Computed values

SevenNet-l3i5 (machine-learned potential) predicts that rhombohedral F6NiSb [R-3, no. 148] (under an applied pressure of 6 GPa) has a volume of 12 Å³ per atom.
LDA gives orthorhombic CN [Pnnm, no. 58] (under an applied pressure of 16 GPa) (remark: doubtful: the k-points may have missed a band edge, or a crossing of bands) an electron effective mass of 1.06 electron masses.